* gallium(III) arsenide, I-for-As substitution, defect charge of +2: DFT (PBEsol) on-site IFC of I (isotropic) 4.0 eV/Å²
* zinc-blende InP in F-43m, I on P's site, charge +2: DFT (r2SCAN) on-site IFC of I (isotropic) 3.8 eV/Å²